With AM05, we obtain for Pt2ZrCa (space group P4/mmm, tetragonal) a calculated energy band gap of 0.00 eV.

Calculations on ZnPd3In2 (space group P4/mmm, tetragonal) with DFT (PBEsol) yield an incompressibility of 147 GPa.

Calculations on Sn2Pb2Se2TeS (space group Cm, monoclinic) with DFT (PBEsol) yield a formation enthalpy of -0.44 eV atom⁻¹.

Calculations on Ca4GeS5 (space group I4, tetragonal) with PET-MAD-S 1.6 (machine-learned potential) yield an incompressibility of 52 GPa.